Computed values

According to PBE, GeBi2Te4 in I-4m2 has a lattice parameter along the a axis of 6.238 Å, a lattice parameter c of 12.28 Å, a ρ_calc of 6.957 g/cc and a nearest-neighbor distance averaged over all atoms of 3.060 Å. Experimentally, GeBi2Te4 (hexagonal, R-3m) has a density of 7.54 g/cm³.